Q: What does r2SCAN, Reuss's bound at 300 K give for the cobalt nickel silicide Co<sub>2</sub>Ni<sub>4</sub>Si<sub>3</sub> (Pnma)?
A: The r2SCAN Reuss-averaged bulk modulus at 300 K is 201.2 GPa.

Q: What does r2SCAN+rVV10, Reuss's bound at 300 K give for Ba<sub>2</sub>Ta<sub>4</sub>Se<sub>3</sub>S<sub>5</sub> (Pm)?
A: The r2SCAN Reuss-averaged bulk modulus at 300 K is 76.5 GPa.

Q: What does r2SCAN, Reuss's bound at 300 K give for ThScAu<sub>2</sub>InSn (P-4m2)?
A: The r2SCAN Reuss-averaged bulk modulus at 300 K is 91.7 GPa.

Q: What does r2SCAN, Reuss's bound at 300 K give for Nb<sub>5</sub>Fe<sub>4</sub>Pd intermetallic (C2/m)?
A: The r2SCAN Reuss-averaged bulk modulus at 300 K is 170.9 GPa.